Computed values

Within DFT-LDA, an Y-for-Ca substitution in cubic CaSiO3 perovskite (25% Y substitution) is found to have a theoretical gap between filled and empty levels of 0.000 eV.
A neutral Ga vacancy in Ga2CuMg6 (P-62m) (pure-element reservoirs, 27-atom supercell) was studied in TPSS (remark: doubtful: it includes the strain energy of another functional's geometry), where its formation energy equals 0.97 eV.